DFT results

Al(CH₃CH(CH₂)CH₃)(CH₃)* → Al(CH₃)* + CH₃CH(CH₂)CH₃* on the Al-terminated D0_23-ZrAl₃(110) surface was studied in harmonic transition-state theory on rev-vdW-DF2 (remark: this method missed its lab check on barriers; no saddle, as the path falls straight to the products), where its log10 of the backward rate constant in site⁻¹ s⁻¹ at 300 °C and unit coverages equals 10.6.
SiHCl₃* dissociation to SiHCl₂* and Cl* on the Co/Si-terminated CoSi(100) surface at a preadsorbed CH₂CHCH₂ coverage of 3.4 nm⁻² (1.17 nm² cell) was studied in harmonic transition-state theory on RPBE//rev-vdW-DF2 (remark: the layer rearranges into a higher form than its reference, and a lower one may exist; the barrier may be too high, as the path starts above the reactants' lowest state; the barrier may be too low, as DFT didn't follow the whole path), where its log10 of the backward rate constant in site⁻¹ s⁻¹ at 300 °C and unit coverages equals 4.7.
Within harmonic transition-state theory on r2SCAN+rVV10//rev-vdW-DF2, the reaction Si2H6* → 2 SiH3* on Rh(111) precovered with 1.3 hfac per nm² (1.57 nm² cell, hfac: hexafluoroacetylacetonate) (remark: the same calculation in rev-vdW-DF2 missed its lab check on clean surfaces' barriers; the path may rise further; only an estimate, as no saddle converged; the slab's lower magnetic state isn't used; further bonds break past the saddle) is found to have a log10 of the backward rate constant in site⁻¹ s⁻¹ at 300 °C and unit coverages of -35.4 and a base-10 logarithm of the reaction probability per incident gas molecule at 300 °C, if not blocked by the layer of -2.5.
Within harmonic transition-state theory on RPBE//rev-vdW-DF2, the reaction Ni(Cp)* → Ni(cyclo[CCHCHCHCH])* + H* on Al/Ni-terminated NiAl(110) precovered with 3.2 I per nm² (0.94 nm² cell) (remark: an adsorbate's ring lies on the surface, and has nearly left its metal; the barrier may be too high, as the path starts above the reactants' lowest state) is found to have a log10 of the backward rate constant in site⁻¹ s⁻¹ at 300 °C and unit coverages of 7.3.
Within harmonic transition-state theory on RPBE//rev-vdW-DF2, AlH(CH₃)₂* → Al(CH₃)₂* + H* on Cl-precovered Al/Rh-terminated RhAl(110) (5.9 Cl/nm²) (1.01 nm² cell) (remark: the layer rearranges into a higher form than its reference, and a lower one may exist) is found to have a log10 of the backward rate constant in site⁻¹ s⁻¹ at 300 °C and unit coverages of 12.4 and a base-10 logarithm of the reaction probability per incident gas molecule at 300 °C, if not blocked by the layer of 0.0.
the reaction WO2Cl2* + Si* → WO2Cl* + SiCl* on Si-terminated tetragonal WSi2(112) precovered with 12.9 O per nm² (1.24 nm² cell) was studied in harmonic transition-state theory on optB88-vdW//rev-vdW-DF2 (remark: the same calculation in rev-vdW-DF2 missed its lab check on clean surfaces' barriers; the surface itself rearranges; the layer rearranges into a higher form than its reference, and a lower one may exist; an adsorbed state may be short-lived; the barrier may be far too high, as the path may not begin at the reactant's lowest pose; may include a further rebuilding of the surface; only an estimate, as no saddle converged), where its log10 of the backward rate constant in site⁻¹ s⁻¹ at 300 °C and unit coverages equals -25.1.
Within harmonic transition-state theory on RPBE//rev-vdW-DF2, the reaction Si2H6* → 2 SiH3* on Ni/Si-terminated NiSi(010) (axes b < a < c) (remark: a pose with a barely broken bond is lower) is found to have a log10 of the backward rate constant in site⁻¹ s⁻¹ at 300 °C and unit coverages of 6.1.
the reaction Si3H8* → SiH3SiH2SiH2* + H* on Si-terminated NbSi2(10-12) precovered with 7.8 CH3 per nm² (1.53 nm² cell) was studied in harmonic transition-state theory on RPBE//rev-vdW-DF2 (remark: the surface itself rearranges; an adsorbed state may be short-lived; may include a further rebuilding of the surface; getting through the layer probably has a higher barrier), where its log10 of the backward rate constant in site⁻¹ s⁻¹ at 300 °C and unit coverages equals 10.3.
the reaction NH3* + Br* → NH2* + HBr* on Mo(321) precovered with 6.3 Br per nm² (1.11 nm² cell) was studied in harmonic transition-state theory on r2SCAN+rVV10//rev-vdW-DF2 (remark: the same calculation in rev-vdW-DF2 missed its lab check on clean surfaces' barriers), where its log10 of the backward rate constant in site⁻¹ s⁻¹ at 300 °C and unit coverages equals 8.0.
the reaction HCOOH* → CHOH* + O* on Ru(10-15) precovered with 1.8 (EtCp) per nm² (1.69 nm² cell) was studied in harmonic transition-state theory on optB88-vdW//rev-vdW-DF2 (remark: the same calculation in rev-vdW-DF2 missed its lab check on clean surfaces' barriers), where its log10 of the backward rate constant in site⁻¹ s⁻¹ at 300 °C and unit coverages equals -1.5.
Within harmonic transition-state theory on optB88-vdW//rev-vdW-DF2, the reaction SiH3SiH* → SiH3* + SiH* on Si-terminated HfSi(210) (axes b < c < a) (remark: the same calculation in rev-vdW-DF2 missed its lab check on barriers) is found to have a log10 of the backward rate constant in site⁻¹ s⁻¹ at 300 °C and unit coverages of 7.5.
the loss of one H atom from adsorbed HCHO to the Al/Ru-terminated RuAl(110) surface, leaving HCO* and H* was studied in harmonic transition-state theory on rev-vdW-DF2 (remark: this method missed its lab check on barriers), where its log10 of the backward rate constant in site⁻¹ s⁻¹ at 300 °C and unit coverages equals 7.4 and its log10 of the reaction probability per incident gas molecule at 300 °C equals 0.0.
Within harmonic transition-state theory on RPBE//rev-vdW-DF2, the loss of one Cl atom from adsorbed SiCl₂CH₂CHCH₂ to the Co/Si-terminated CoSi₂(110) surface, leaving SiClCH₂CHCH₂* and Cl* (remark: the surface itself rearranges) is found to have a log10 of the backward rate constant in site⁻¹ s⁻¹ at 300 °C and unit coverages of 12.4.
Within harmonic transition-state theory on rev-vdW-DF2, the reaction SiH2Cl2* → SiH2Cl* + Cl* on Si-terminated Mo3Si(110) precovered with 3.0 CO per nm² (1.35 nm² cell) (remark: this method missed its lab check on clean surfaces' barriers) is found to have a log10 of the backward rate constant in site⁻¹ s⁻¹ at 300 °C and unit coverages of 9.3 and a base-10 logarithm of the reaction probability per incident gas molecule at 300 °C, if not blocked by the layer of 0.0.
Si₂H₆* → 2 SiH₃* on Si-terminated tetragonal MoSi₂(112) with 4.8 Cl/nm² preadsorbed (1.24 nm² cell) was studied in harmonic transition-state theory on RPBE//rev-vdW-DF2 (remark: the surface itself rearranges; the layer rearranges into a higher form than its reference, and a lower one may exist; DFT didn't follow the whole path; further bonds break past the saddle), where its log10 of the backward rate constant in site⁻¹ s⁻¹ at 300 °C and unit coverages equals 0.0 and its base-10 logarithm of the reaction probability per incident gas molecule at 300 °C, if not blocked by the layer equals -22.3.
Within harmonic transition-state theory on optB88-vdW//rev-vdW-DF2, the reaction Al(CH3CH(CH2)CH3)(EtCp)* → Al(CH3CH(CH2)CH3)* + (EtCp)* on Al-terminated Ni2Al3(10-11) (remark: the same calculation in rev-vdW-DF2 missed its lab check on barriers; no saddle, as the path falls straight to the products) is found to have a log10 of the backward rate constant in site⁻¹ s⁻¹ at 300 °C and unit coverages of 4.0.